First-principles data

Calculations on rhombohedral boron subphosphide (R-3m, No. 166) (element: P) with r2SCAN, initial state alone yield a mean initial-state estimate of the P 2p3/2 binding energy of 127.43 eV and a range of the initial-state estimates of P 2p3/2 over the sites of 0.00 eV.

With r2SCAN, initial state alone, we obtain for monoclinic InGa2P3 (Cc, No. 9) (element: P) a mean initial-state estimate of the P 2p3/2 binding energy of 127.43 eV and a range of the initial-state estimates of P 2p3/2 over the sites of 0.15 eV.